Computed values

compound & symmetry & method & specific surface energy [J/m²] \\
\hline
(104)-oriented WMoO$_{6}$ surface & P$\bar{1}$ & r2SCAN+U+rVV10 & 0.61 \\
(001)-oriented ZnHPTeO$_{6}$ surface & P2$_{1}$ & r2SCAN+rVV10 & 0.40 \\